First-principles data

Crystal, Space group, System, Functional, Remark, Theoretical minimum direct band gap [eV]
rhombohedral Fe2 O6 Pb1 Ti1, R3, on the lattice of BaFe2TiO6, TPSS, -, 0.933
hexagonal In1 O3 Sc1, P6_3/mmc, on the lattice of InGaO3, HSEsol, -, 4.559
Ga5As4Sb, Cm, +3% uniaxial strain along [010], PBEsol, doubtful: the gap is so narrow that the bands may be crossed or inverted, 0.153
hexagonal C2 Si1 Ti1, P6_3mc, -3% uniaxial strain along [0001], PBE0, -, 2.848